First-principles data

According to CCSD(T)-corrected RPA+rSE//r2SCAN+rVV10, HfCl4 adsorbed on α-cristobalite SiO2(101) with 4.9 NH2 per nm² (coverage 0.61 per nm², intact) (remark: not checked against measurements; the surface is metastable, as it has a lower form) has an adsorption energy (negative if bound) of -1.70 eV.

According to transition-state theory on optB88-vdW//r2SCAN+rVV10, the reaction HfCp(NMe2)3 → C11H22HfN3* + H* (by C-H scission; HfCp(NMe2)3 = (cyclopentadienyl)tris(dimethylamido)hafnium) at a full inhibitor layer of diethyl sulfide (bound by Et2S → C2H5S* + C2H5*; 2.5 per nm²), less one molecule per cell, on Ru (0001), bare (at a gas pressure of 10 Pa, in a 1.57 nm² simulation cell) (remark: not checked against measurements; assumes that the H is carried off; with estimated vibrations) has a log10 of the net rate per site in s⁻¹, ignoring competing reactions (150 °C) of 3.7, a log10 of the net rate per site in s⁻¹, ignoring competing reactions (250 °C) of 2.7 and a log10 of the net rate per site in s⁻¹, ignoring competing reactions (350 °C) of 1.2.

At the HSE06//r2SCAN+rVV10 level, the reaction O(surface) + 2 HBr(g) → 2 Br(surface) + H2O(g) on initially clean a-HfO2 after O → 2 Br exchange at 0.8 O sites per nm² (cell area 1.20 nm²) (remark: not checked against measurements; one patch of a glass that a learned potential made) shows a mean reaction energy (from zero up to this coverage) of -2.54 eV.

According to DFT-r2SCAN, an interstitial F atom neighboring an interstitial F atom in diamond cubic Si (charge 0, C2h symmetry, local vibrational mode: the 2nd highest of 2 found about its light atoms, shared by the defect's F and F) (remark: further local modes may be missing) has a share of the mode's kinetic energy (on one of the defect's two F) of 0.27, a share of the mode's kinetic energy (on the other of the defect's two F) of 0.24, a share of the mode's kinetic energy (on a Si 1.72 Å from the defect's F, the higher in share of 2 such) of 0.22, a share of the mode's kinetic energy (on a Si 1.72 Å from the defect's F, the lower in share of 2 such) of 0.20 and an angle of the motion from a ⟨100⟩ direction (for one of the defect's two F) of 10 degrees.

At the PBEsol (partly with r2SCAN force constants) + Boltzmann transport (3- and 4-phonon and isotope scattering) level, ZnInGaO4 (space group No. 160) (modeled as an ordered crystal, T = 300 K, within the RTA) (remark: the real, disordered material conducts heat much less well) shows a phonon mean free path (below which 10% of the heat is carried) of 8.2 nm, a phonon mean free path (below which 50% of the heat is carried) of 170 nm and a phonon mean free path (below which 90% of the heat is carried) of 2200 nm.

According to harmonic transition-state theory on r2SCAN+rVV10//rev-vdW-DF2, the reaction HCOOH* → COOH* + H* on Mo(110) precovered with 10.7 F per nm² (1.12 nm² cell) (remark: the same calculation in rev-vdW-DF2 missed its lab check on clean surfaces' barriers; the layer has a lower arrangement that the search missed; the barrier may be too high, as the path starts above the reactants' lowest state; the layer rearranges into a higher form than its reference, and a lower one may exist; any barrier to entering the layer is left out) has a log10 of the reaction probability per collision from the gas (300 °C, if the layer doesn't block it) of 0.0.